DFT results

BiO₆SbZn₂ [R3, #146] was studied in r2SCAN, where its ω_LO,max equals 683 cm^-1.
Ba₂ZnRhO₆ (barium zinc rhodium oxide) [Fm3̄m, #225] was studied in r²SCAN and HSE06, where its ω_LO,max equals 661 cm^-1.
Ba₂Bi₂O₂Te₃ [C2/m, #12] was studied in r²SCAN and r²SCAN+rVV10, where its ω_LO,max equals 532 cm^-1.
Within r²SCAN and r²SCAN+rVV10, In₂ZrF₆ (indium zirconium fluoride) [C2/m, #12] (remark: has imaginary modes) is found to have an ω_LO,max of 583 cm^-1.
Within r2SCAN, BaCu2HfS4 [I222] is found to have an ω_LO,max of 374 cm^-1.
H₄KLiN₂O₆S₂ [P2₁, #4] was studied in r2SCAN, where its ω_LO,max equals 3496 cm^-1.
ClFYb [P4/nmm, #129] was studied in r2SCAN, where its ω_LO,max equals 381 cm^-1.
Tb3SbO7 [Cmcm] was studied in r2SCAN, where its ω_LO,max equals 757 cm^-1.
Within r²SCAN+U+rVV10 and HSE06, H₁₀N₄NiO₈S₂ [P1̄, #2] is found to have an ω_LO,max of 3466 cm^-1.
Sr₃Ga₂N₄ (strontium gallium nitride) [Pnna, #52] was studied in r2SCAN, where its ω_LO,max equals 647 cm^-1.
Cu3VSeS3 [R3m] was studied in r2SCAN, where its ω_LO,max equals 454 cm^-1.
Within r2SCAN, Hf₂O₁₂P₂S [Cc, #9] is found to have an ω_LO,max of 1278 cm^-1.
Within r²SCAN and r²SCAN+rVV10, AgBaLaSeTe₂ [Cmcm, #63] is found to have an ω_LO,max of 179 cm^-1.
Ag2ZrF7 [C2/c] was studied in r²SCAN and HSE06, where its ω_LO,max equals 544 cm^-1.
B₄O₇Sr [Pmn2₁, #31] was studied in r2SCAN, where its ω_LO,max equals 1347 cm^-1.
Within r²SCAN+U and HSE06, MnIn₂HfO₆ (manganese indium hafnium oxide) [R3, #146] is found to have an ω_LO,max of 672 cm^-1.
Within r2SCAN, B₄CaF₂O₆ [P1̄, #2] is found to have an ω_LO,max of 1529 cm^-1.
LiIn(CN2)2 [Pbcn] was studied in r2SCAN, where its ω_LO,max equals 2258 cm^-1.
Within r²SCAN+U and HSE06, B₂H₂Mn₄O₁₈Si₄Sn [P1̄, #2] is found to have an ω_LO,max of 3515 cm^-1.
Within r²SCAN+U and HSE06, tavorite FFeO₄S [C2/c, #15] is found to have an ω_LO,max of 1266 cm^-1.
Within r2SCAN, GeO₂₈S₈Sr₂ [P2₁/c, #14] is found to have an ω_LO,max of 1439 cm^-1.
Within r2SCAN, CN₄Sr₄ [Pnma, #62] is found to have an ω_LO,max of 2059 cm^-1.
Within r²SCAN+U and HSE06, inverse spinel Fe₂NiO₄ [Imma, #74] is found to have an ω_LO,max of 707 cm^-1.
Within r2SCAN, α-B [R-3m] is found to have an ω_LO,max of 949 cm^-1.
CrFeO₆Te [P4₂nm, #102] was studied in r²SCAN+U and HSE06, where its ω_LO,max equals 792 cm^-1.
Ag₂GaAlO₄ (silver gallium aluminum oxide) [P3̄m1, #164] was studied in r2SCAN, where its ω_LO,max equals 792 cm^-1.
Within r2SCAN, CsNdO₂ (cesium neodymium oxide) [P6₃/mmc, #194] is found to have an ω_LO,max of 456 cm^-1.
monoclinic Li₂O₃Ti was studied in r2SCAN, where its ω_LO,max equals 773 cm^-1.
Within r2SCAN, MoO₆Te [R3̄, #148] is found to have an ω_LO,max of 896 cm^-1.
Within r2SCAN, Mg2CdO3 [Cc] is found to have an ω_LO,max of 655 cm^-1.
Within r²SCAN+U and HSE06, La₂CoTi₃O₁₀ (lanthanum cobalt titanium oxide) [I4̄m2, #119] is found to have an ω_LO,max of 841 cm^-1.
Within r²SCAN and r²SCAN+rVV10, HgZnTe₂ (mercury zinc telluride) [Pmc2₁, #26] is found to have an ω_LO,max of 192 cm^-1.